Crystal	Space group	System	Theory	Result
Pt5Cd3	P4/mmm	-	r²SCAN	bulk modulus 183 GPa
HfTa2MoRe4	I4/mmm	-	r²SCAN	shear modulus 146 GPa; Young's modulus 374 GPa
tetragonal Mo5Si3(2 1 1) slab	-	-	r²SCAN	surface energy 2.53 J/m2
Ti2WAl	Fm-3m	face: (1 0 0)	r²SCAN	share of the equilibrium shape on {100} 2 %